BiGaSr2As [P21/m, No. 11] by r2SCAN+rVV10 -> mean ε2 over 800–2500 nm (interband only, no Drude term) 5.7
PtSi64 [P-43m, No. 215] by DFT (r2SCAN) -> electron DOS mass mde 0.28 m_0, NC (300 K) 3.7e+18 cm^-3, energy of the next conduction band above the lowest one 0.40 eV, hole effective mass mh* 0.43 m_0, hole DOS mass mdh 0.93 m_0, hole effective density of states (Nv) at 300 K 2.3e+19 cm^-3
Bi2Ba5OS [P4/mmm, No. 123] by r2SCAN shifted to the HSE06 gap + SOC -> ordinary refractive index at 589 nm 2.96, refractive index at 589 nm for light polarized along c 3.13
barylite-1O (Be2BaSi2O7) by hybrid DFT (HSE06) -> calculated VBM–CBM gap 7.64 eV
CaPt3B [P4mm] by DFT (r2SCAN) -> elastic tensor component C11 239 GPa, elastic tensor component C12 147 GPa, elastic tensor component C13 136 GPa, elastic tensor component C33 227 GPa, elastic tensor component C44 21.8 GPa, elastic tensor component C66 107 GPa
PtSr2Ge2 [C2/m, No. 12] by DFT (r2SCAN) -> bare intraband plasma frequency ħω_p 3.18 eV, smallest principal Drude plasma energy ħω_p 1.86 eV, lowest bulk plasmon energy 12.57 eV, solar energy absorption of an opaque layer 53 %, visible transmittance T_vis at a film thickness of 10 nm 36 %, hyperbolic window width 0.00 eV
SeBr2 (selenium dibromide) [Fd-3m, No. 227] by r2SCAN+rVV10 -> reflection dip wavelength λ_dip 470 nm, minimum reflectance of the dip 16 %
Sr3Mn2Cu2As4 [P-3m1] by r2SCAN shifted to the HSE06 gap -> RI (long-wavelength limit) 3.19, high-frequency relative permittivity 10.2, index of refraction n for 589 nm light 3.97, optical birefringence (λ → ∞) 0.247, birefringence (λ = 589 nm) 0.156, direct optical absorption onset E_onset at 1 μm⁻¹ 1.30 eV